First-principles data

| compound | symmetry | case | theory | remark | E$_{surf}$ [J/m^2] |
|---|---|---|---|---|---|
| N$_2$NbV | No. 156 | (11$\bar{2}$0) facet, 9.2 Å slab | DFT-PBE | doubtful: it includes the strain energy of another functional's geometry | 1.51 |
| C2/c FeO$_3$Si clinopyroxene | - | (001) facet, 9.9 Å slab | DFT (LDA) | doubtful: it includes the strain energy of another functional's geometry | 1.74 |
| anti-K2NiF4-type Bi$_2$Ca$_4$O | - | (100) facet, 11.7 Å slab | DFT-PBE | doubtful: it includes the strain energy of another functional's geometry | 0.91 |
| CoPtSi$_2$ | No. 26 | (010) facet, 17.7 Å slab | PET-OMat-S (machine-learned potential) | - | 1.97 |
| HgSeTeZn | No. 160 | (11$\bar{2}$0) facet, 6.4 Å slab | DFT-PBE | doubtful: it includes the strain energy of another functional's geometry | 0.18 |
| MoNTa | No. 129 | (100) facet, 7.7 Å slab | DFT-PBEsol | doubtful: it includes the strain energy of another functional's geometry | 3.54 |
| In4GaSb5 | Imm2 | (100) surface, 4.6 Å film | DFT (r2SCAN) | doubtful: it includes the strain energy of another functional's geometry | 0.38 |
| delta-NW | - | (11$\bar{2}$0) facet, 8.5 Å slab | DFT (LDA) | doubtful: it includes the strain energy of another functional's geometry | 2.25 |